Calculated properties

crystal & symmetry & system & theory & remark & result \\
\hline
zinc blende Si₀.₅Ge₀.₅ & - & P_{Si}-Vac_{Si} complex, an ordered alloy, in its lowest form at each charge & HSE06 & the spin is unsure; not checked against measurements & P_min (q = 0), lowest principal value of the elastic dipole tensor Pij (P > 0 for expansion) -19.1 eV; P2 (q = 0), elastic dipole tensor eigenvalue with P1 ≤ P2 ≤ P3 (positive for expansion) -7.4 eV; highest principal component of the elastic dipole tensor, P_max (charge state 0, positive for expansion of the host) -1.3 eV \\
a-HfO₂ with OH at 6.7 per 100 Å² & - & recoil ejection of Hf(OH) from the surface, kick along the outward normal to the group Hf(OH) as a whole, which has 6 Hf-O bonds to the surface and whose Hf lies 2.22 Å below the highest atom, 1.19 nm² cell at 0 K, one trajectory after a recoil of 14.71 eV & r²SCAN molecular dynamics & may be off, as the trajectory didn't conserve energy well; a learned potential made the glass & angle between the Hf(OH)₅ velocity and the surface normal at the moment of escape 13 °; in-plane translational energy of Hf(OH)₅ on leaving the surface 0.13 eV; kinetic part of the Hf(OH)₅ rovibrational energy at escape 1.42 eV; instantaneous kinetic energy of the substrate atoms as the Hf(OH)₅ breaks clear 1.22 eV; displacement of the most displaced slab atom as the departing Hf(OH)₅ clears the surface 1.54 Å \\
amorphous InGaZnO4 & - & O atom (neighbours Ga at 1.81 Å (which has 4 O), In at 2.16 Å (6 O), In at 2.26 Å (6 O); 3.22 Å from the defect) at an O vacancy with one H 3.5 Å away (charge 0; as H on metal; the missing O was bonded to 1 In, 1 Ga and 2 Zn; the metals nearest to the vacant site are Zn at 1.6 Å, Ga at 2.1 Å, Zn at 2.2 Å, Zn at 2.2 Å and Zn at 3.6 Å) & r2SCAN & not checked against measurements; a learned potential made the glass; this form is never the stable one in HSE06 & one-third of the trace of the ¹⁷O hyperfine tensor -14.4 MHz; smallest-magnitude principal value of the ¹⁷O hyperfine tensor -3.6 MHz; intermediate-magnitude principal component of the oxygen-17 hyperfine interaction -3.9 MHz; principal value of A(¹⁷O) with the largest magnitude -35.8 MHz \\
rock salt AlN with Ga on 8.33% of the cation sites and Lu on 8.33% of the cation sites & - & stress-free, one quasi-random Al40Ga4Lu4N48 cell & LDA & not checked against measurements & a-axis lattice constant 4.102 Å \\
amorphous indium zinc oxide with an atomic In:Zn ratio of 1:1 & - & Zn atom (bonded to 4 O; 2.96 Å from the defect) at interstitial H (charge +1; as a hydroxyl; nearest metals Zn at 2.3 Å, Zn at 2.3 Å, Zn at 2.6 Å, Zn at 2.9 Å and In at 3.0 Å) & r2SCAN & such values missed their lab check; a learned potential made the glass & electric quadrupole interaction constant C_Q(⁶⁷Zn) 22.1 MHz; asymmetry ηQ of the quadrupole coupling tensor 0.41 \\
single oxygen vacancy with an added NH unit near the amorphous La₂O₃/amorphous SiO₂ heterointerface & - & 0.5 Å into the amorphous La2O3 from interface 1 & r2SCAN & one site in one model; a metastable level in HSE06; the passivant doesn't stay bonded at the defect; includes a wider rearrangement of the stack; its depth differs with its charge; the same calculation in HSE06 missed its lab check & -1/-2 CTL referenced to the VBM of amorphous La₂O₃ 2.57 eV \\
amorphous InGaZnO_x (In/Ga/Zn molar ratio 1/1/2) & - & In atom (with a share of the trapped electrons; neighbours O at 2.15, 2.24, 2.32 and 2.33 Å; nearest metal Zn at 2.67 Å; 1.89 Å from the defect) at an O vacancy with one H 3.7 Å away (charge -1; as H on metal; the missing O was bonded to 2 Ga and 1 Zn; the metals nearest to the vacant site are Zn at 1.4 Å, In at 1.9 Å, Zn at 2.3 Å, Ga at 3.0 Å and Zn at 3.3 Å) & HSE06 on r²SCAN geometries & such values missed their lab check, which had only other elements; a learned potential made the glass; metals trap two of the electrons, and in HSE06 such forms are almost never as stable as charge +1 & quadrupole coupling constant C_Q of ¹¹⁵In -444 MHz; asymmetry ηQ of the quadrupole coupling tensor 0.39 \\
ordered Hf₀.₅Zr₀.₅O₂ & No. 7 & Mn_{Hf}, polar orthorhombic phase, Hf and Zr in alternate (001) planes, charge -1, spin 2, about C1 symmetry, nucleus: Hf with 7 O at 2.04 to 2.28 Å, 3.69 Å from the atom with the most spin, mean of 2 alike & HSE06 & hardly checked against measurements for such a metal; the isotropic part lacks core polarization & smallest-magnitude principal value of the ¹⁷⁷Hf hyperfine tensor 0.44 MHz; principal component of A(¹⁷⁷Hf) with the second-largest magnitude 0.55 MHz; ¹⁷⁷Hf principal hyperfine coupling constant (largest in magnitude) 0.85 MHz \\
reaction hfac* → CHC(CF3)O* + CF3CO* on Rh(100) & - & hfac: hexafluoroacetylacetonate & optB88-vdW//rev-vdW-DF2 & not checked against measurements & energy of reaction with all species adsorbed separately -0.46 eV \\
amorphous indium zinc oxide with an atomic In:Zn ratio of 2:1 & - & In atom (bonded to 5 O; 2.97 Å from the defect) at an O vacancy holding one H (charge -1; as H on metal; the missing O was bonded to 3 In; nearest metals In at 1.7 Å, In at 2.3 Å, In at 2.5 Å, In at 3.0 Å and In at 3.0 Å) & r2SCAN & such values missed their lab check, which had only other elements; a learned potential made the glass; the structure isn't a minimum in HSE06; it may ionize in a larger cell; metals trap two of the electrons, and in HSE06 such forms are almost never as stable as charge +1 & quadrupole coupling constant C_Q of ¹¹⁵In 127 MHz; asymmetry ηQ of the quadrupole coupling tensor 0.62 \\
amorphous InGaZnO_x (In/Ga/Zn molar ratio 10/1/1) & - & In atom (bonded to 5 O; 3.95 Å from the defect) at an O vacancy (charge +2; the missing O was bonded to 3 In and 1 Zn; nearest metals In at 2.0 Å, Zn at 2.2 Å, In at 2.2 Å, In at 2.9 Å and Zn at 3.1 Å) & r2SCAN & such values missed their lab check, which had only other elements; a learned potential made the glass; includes a lasting rearrangement of the glass & quadrupole coupling constant C_Q of ¹¹⁵In -336 MHz; asymmetry ηQ of the quadrupole coupling tensor 0.56 \\
the reactant complex of the gas-phase reaction RuCp2 + Si(OH)(OSiH3)3 → RuCp(OH) + Si(OSiH3)3(cyclo[CHCHCHCHCH]) & - & singlet; second reactant: a molecular model of a lone silanol; surface modeled: silica & r²SCAN-D4//ωB97X-D3(BJ) & not checked against measurements & relative enthalpy ΔH at 298 K (isolated reactants taken as zero) -41.7 kJ mol⁻¹ \\
InAlP₂ (P-4m2) with S replacing 3.12% of the P atoms, i.e. 6.8×10²⁰ S atoms per cm³ & - & ordered alloy, periodic array of neutral dopants, at the undoped r2SCAN lattice, no spin-orbit coupling & HSE06 on r²SCAN geometries & not checked against measurements & M_rms·V_cell for dopant scattering of electrons (q = 1.11 Å⁻¹, states 0.14 eV from Ec) 77 eV Å³ \\
[Sn(C₆H₅O₂)(H₂O)₂]⁺(aq) = [Sn(C₆H₄O₂)(H₂O)₂](aq) + H⁺(aq) & - & ligand, in any protonation state: catecholate & ωB97M-V/SMD//B3LYP-D4 with 12 explicit outer waters plus a DLPNO-CCSD(T) correction found without them & the same calculation in ωB97M-V/SMD missed its lab check; the method's mean absolute error on like measurements is 1.9 log units & pK_a at 25 °C 1.2 \\
SiMe3Cl adsorbed on GaN(10-10), with one OH on each top Ga and one H on each top N & - & coverage 1.01 per nm², intact & r²SCAN+rVV10 & not checked against measurements; at best metastable, as a reacted form is lower in r2SCAN+rVV10 & adsorption energy, defined as E(adsorbate/surface) − E(surface) − E(free adsorbate) -0.55 eV \\
first intermediate in the aqueous cleavage of the Si-Si bond of SiH(OSiH3)(SiH3)-SiH3 (a cluster model of silicon's native oxide) by HF2⁻ with NH4⁺ & - & 3 further explicit waters, etchant at 1 mol/L, its parts already together, associative path; at this point: adduct & ωB97M-V/SMD//B3LYP-D4 & - & Wiberg bond order between the central Si and the leaving Si 0.97; IAO-derived charge of the silicon center 0.66 e; leaving-silicon IAO charge 0.38 e; Si–F Wiberg index for the newly created bond 0.16 \\